Computed values

Ac2SeTeCl2 (P-3m1) by HSE -> theoretical band gap 1.65 eV
SnZrSe4, 2D sheet, +1% equibiaxial in-plane strain by LDA (remark: doubtful) -> work function 6.23 eV
Y2FeCo3 (R-3m) by PET-OMat-S (machine-learned potential) (remark: without LO-TO splitting) -> highest zone-center phonon 246 cm⁻¹
Nb2MgO5 (Cmcm) by r²SCAN -> volume 12.4 Å³ per atom
CsGeO6I (P312) by LDA (remark: doubtful) -> hole mass (harmonic mean over directions) 1.981 m_e
Al4CaBaSe4Te4 (C222), +0.75% uniaxial deformation along [010] by HSEsol -> theoretical smallest direct gap 3.254 eV
Al2In3P4Sb (R3m) by GGA-PBEsol -> hole mass (harmonic mean over directions) 0.209 m_e
AlC4O2F2 (P-1) by GGA-PBEsol -> density 1.955 g/cm³, mean distance to the nearest neighbour 1.379 Å, lattice constant a 4.251 Å, lattice constant b 6.253 Å, lattice constant c 9.808 Å, mean distance from the Al site to its 10 nearest neighbours 2.879 Å
Co9AgCu2 (P-1), P-1 order with 67% unlike pairs by GGA-PBEsol -> density of states within about 0.4 eV of the Fermi level 1.180 states/eV per atom, spin polarisation near the Fermi level -72.37 %, highest zone-centre vibration of the computed cell 281.1 cm⁻¹, largest spin moment on one atom 1.738 μB, energy relative to the C2/m order 3.203 meV/atom
CoPd2 (C2/m), spins ferromagnetic by GGA-PBEsol -> longitudinal speed of sound in a polycrystal 5.171 km/s, transverse speed of sound in a polycrystal 2.514 km/s, elastic Debye temperature 354.0 K
Fe3Ni (Cmmm) by OFR2 -> density of states within about 0.2 eV of the Fermi level 0.972 states/eV per atom, mean Fermi velocity 3.017 10⁵ m/s, spin polarisation near the Fermi level -19.39 %, largest spin moment on one atom 2.485 μB
Ga2CoS4 (I-4), UUD spin structure by PBEsol+U -> largest spin moment on one atom 2.328 μB, energy relative to the parallel start -3.223 meV per Co atom
Nb2Ca4O9 (P63/m) by SevenNet-l3i5 (machine-learned potential) -> formation energy -2.92 eV per atom
SnHf3 (Pm-3n) by PET-OMat-S (machine-learned potential) -> shear modulus (Hill average) 33.04 GPa, Young's modulus (Hill average) 89.71 GPa, elastic constant C11 176.7 GPa, elastic constant C12 69.31 GPa, elastic constant C44 23.61 GPa, Poisson's ratio (Hill average) 0.358
AgSbO2 (R-3m) by r2SCAN+D3(BJ) -> density of states within about 0.2 eV of the Fermi level 0.691 states/eV per atom, mean Fermi velocity 3.007 10⁵ m/s
FeBaS2O8 (P-3m1) by HSE -> volume 14.6 Å³ per atom
Ga7P5As2 (I-4m2) by MACE-MPA-0+D3(BJ) (machine-learned potential) -> shear modulus (Hill average) 41.01 GPa, Young's modulus (Hill average) 105.6 GPa, elastic constant C11 144.4 GPa, elastic constant C12 38.85 GPa, elastic constant C13 64.21 GPa, elastic constant C33 121.8 GPa
Hf3GaC (Cmcm) by GGA-PBEsol (remark: without LO-TO splitting) -> highest zone-center phonon 604 cm⁻¹
PNO2F6 (C2/m), pressurized to 2 GPa by HSE06+D3 -> theoretical smallest direct gap 5.950 eV, hole mass (harmonic mean over directions) 8.886 m_e
GaSrSiH (P3m1), ε_biax = -1.2% in the (10-10) plane by HSE -> electron effective mass 0.27 electron masses
ULu6O12 (R-3) by MACE-MPA-0+D3(BJ) (machine-learned potential) -> formation energy -3.86 eV per atom
ZrWN2 (P-6) by MACE-MPA-0 (machine-learned potential) -> formation energy -0.82 eV per atom
BeNaSb (P4/nmm), in the NaBeAs lattice by PBE0 -> theoretical band gap 1.58 eV
TiSn2O4 (P42/mbc), +1.5% uniaxial deformation along [110] by GGA-PBEsol -> electron effective mass 1.18 electron masses